{"formula": "IOF₃", "sg": "P2₁2₁2₁, #19", "xc": "HSE06+D3", "remark": "with a line 76% as strong at 649 cm⁻¹", "frequency of the most intense Raman mode above 50 cm⁻¹ calculated with HSE06 [1/cm]": 788}
{"formula": "SrFeSbO5", "sg": "C2/c", "xc": "DFT-HSE06", "frequency of the most intense Raman mode above 50 cm⁻¹ calculated with HSE06 [1/cm]": 499, "dS/dΩ of the strongest Raman line with ω > 50 cm⁻¹ (HSE06) [10⁻⁹ per cm and steradian]": 87.4, "HSE06-calculated total Raman efficiency S_tot for shifts above 50 cm⁻¹ without LO lines [10⁻⁹ per cm and steradian]": 407.8, "integrated intensity of the strongest Raman mode normalized to the total spectral area, calculated with HSE06 [%]": 21, "highest zone-centre vibrational wavenumber from HSE06, excluding the LO shift [1/cm]": 827}
{"formula": "Pr₂O₂S", "sg": "P3̄m1, #164", "xc": "DFT-HSE06", "remark": "with a line 71% as strong at 108 cm⁻¹", "frequency of the most intense Raman mode above 50 cm⁻¹ calculated with HSE06 [1/cm]": 399}
{"formula": "Zn₃BeSe₄", "sg": "P4̄3m, #215", "xc": "DFT-HSE06", "frequency of the most intense Raman mode above 50 cm⁻¹ calculated with HSE06 [1/cm]": 99, "dS/dΩ of the strongest Raman line with ω > 50 cm⁻¹ (HSE06) [10⁻⁹ per cm and steradian]": 259.9, "HSE06-calculated total Raman efficiency S_tot for shifts above 50 cm⁻¹ without LO lines [10⁻⁹ per cm and steradian]": 464.3, "integrated intensity of the strongest Raman mode normalized to the total spectral area, calculated with HSE06 [%]": 56, "highest zone-centre vibrational wavenumber from HSE06, excluding the LO shift [1/cm]": 454}
{"formula": "Y₃InO₆", "sg": "R3̄, #148", "xc": "DFT-HSE06", "remark": "with a line 98% as strong at 328 cm⁻¹", "frequency of the most intense Raman mode above 50 cm⁻¹ calculated with HSE06 [1/cm]": 436}
{"formula": "Mg3HgO4", "sg": "Cm", "xc": "DFT-HSE06", "remark": "with a line 66% as strong at 81 cm⁻¹", "frequency of the most intense Raman mode above 50 cm⁻¹ calculated with HSE06 [1/cm]": 548}